Calculated properties

TmPtScO5 (P3m1)
functional: DFT (r2SCAN)
density: 8.58 g/cm3
formation energy ΔEcp relative to the most competing phases: 291 meV atom⁻¹

Ni2TiRuCl12 (P312)
functional: r²SCAN+U+rVV10
E_form: -1.1 eV/atom

monoclinic Al5Be4In4LiN20Si6 (Pc, monoclinic)
functional: G0W0 with the Bethe-Salpeter equation (from r²SCAN)
remark: estimated for the indirect exciton, with the direct one at 4.87 eV
computed G0W0+BSE optical gap: 4.70 eV

rhombohedral Cs4HgS2 (R-3m, rhombohedral)
functional: r²SCAN+rVV10
density: 4.79 g/cm3
E_coh: 2.48 eV/atom

tetragonal Cu4SnTe4 (P-4, tetragonal)
functional: r²SCAN+rVV10
density: 6.40 g/cm3
formation energy ΔEcp relative to the most competing phases: 68 meV atom⁻¹
E_coh: 3.40 eV/atom
Fermi-level density of states: 0.33 per eV per atom

triclinic C2Cu4MnS2 (P-1, triclinic)
functional: r²SCAN+rVV10
E_form: -0.2 eV/atom

tetragonal AlCa3Cu3Nd3O12 (P4/nmm, tetragonal)
functional: DFT (r2SCAN)
E_form: -2.7 eV/atom

orthorhombic C3Mo4 (Pmn21, orthorhombic), nonmagnetic calculation
functional: DFT (r2SCAN)
E_form: -0.1 eV/atom